First-principles data

At the r²SCAN level, Hf2MoSn (P4/mmm) shows a Fermi-level density of states of 0.38 per eV per atom.
At the r²SCAN level, InZnPd2 (Fm-3m, cubic) shows a Fermi-level density of states of 0.34 per eV per atom.
At the r²SCAN level, Hf3AlCN (P-3m1) shows a Fermi-level density of states of 0.33 per eV per atom.
According to r²SCAN, PdY2Ge2 (C2/m, monoclinic) has a Fermi-level density of states of 0.42 per eV per atom.
At the r²SCAN level, Fe5Mn (Amm2, orthorhombic) shows a Fermi-level density of states of 0.71 per eV per atom.
At the r²SCAN level, Ti3CoSe6 (R-3, rhombohedral) shows a Fermi-level density of states of 0.44 per eV per atom.
At the r²SCAN level, GaZn2Ir4Hf (P4/mmm, tetragonal) shows a Fermi-level density of states of 0.17 per eV per atom.
At the r²SCAN level, Zn2CoTi3 (P4/mmm, tetragonal) shows a Fermi-level density of states of 0.50 per eV per atom.
According to r²SCAN, AuLa2P2O (C2/m, monoclinic) has a Fermi-level density of states of 0.030 per eV per atom.
At the r²SCAN level, Zn3MgLa6 (P21/m, monoclinic) shows a Fermi-level density of states of 0.94 per eV per atom.
According to r2SCAN+rVV10, ZnBa8N2 (C2/m, monoclinic) has a Fermi-level density of states of 0.34 per eV per atom.
At the r²SCAN level, InAg5Mg7 (Imm2, orthorhombic) shows a Fermi-level density of states of 0.24 per eV per atom.
At the r²SCAN level, HfGa12 (Im-3) shows a Fermi-level density of states of 0.50 per eV per atom.
According to r²SCAN, Sc2IrPtAl4 (Amm2) has a Fermi-level density of states of 0.52 per eV per atom.
At the r²SCAN level, AlRh3 (I4/mmm, tetragonal) shows a Fermi-level density of states of 0.66 per eV per atom.
According to r²SCAN, Sn2MnTa6 (P-62m, hexagonal) has a Fermi-level density of states of 0.57 per eV per atom.
At the r²SCAN level, CoGe4 (I4/mmm) shows a Fermi-level density of states of 0.36 per eV per atom.
At the r²SCAN level, CoTi2Zr (Cmcm, orthorhombic) shows a Fermi-level density of states of 0.90 per eV per atom.
According to r²SCAN, PaScLi2Se4 (P2/m, monoclinic) has a Fermi-level density of states of 0.37 per eV per atom.
At the r²SCAN level, Zn9Ag2Pd (P-1, triclinic) shows a Fermi-level density of states of 0.22 per eV per atom.
According to r²SCAN, Co2Tb2I (P63/mmc, hexagonal) has a Fermi-level density of states of 0.44 per eV per atom.
According to r²SCAN, ZnMgCa (Cmcm, orthorhombic) has a Fermi-level density of states of 0.65 per eV per atom.
At the r²SCAN level, Ba2Rh4BiSb3 (P-4m2) shows a Fermi-level density of states of 0.68 per eV per atom.
At the r²SCAN level, Au2Na2Si (C2/c, monoclinic) shows a Fermi-level density of states of 0.25 per eV per atom.